DFT results

| compound | space group | system | method | result | expt. |
|---|---|---|---|---|---|
| NpPd3 | P63/mmc | - | PBEsol | density of states within about 0.4 eV of the Fermi level 1.903 states/eV per atom; spin polarisation near the Fermi level 93.14 %; largest spin moment on one atom 3.122 μB | NpPd3 (cubic, Pm-3m): ordered moment = 2 μB (for Np, sublattice magnetization, constant up to 45 K) |
| TaFe | Pm-3m | neutral Fe-on-Ta antisite, supercell of 32 atoms | SOGGA | density of states within about 0.4 eV of the Fermi level 0.825 states/eV per atom; spin polarisation near the Fermi level 47.96 %; net spin moment of the cell 17.47 μB; largest spin moment on one atom 2.797 μB | - |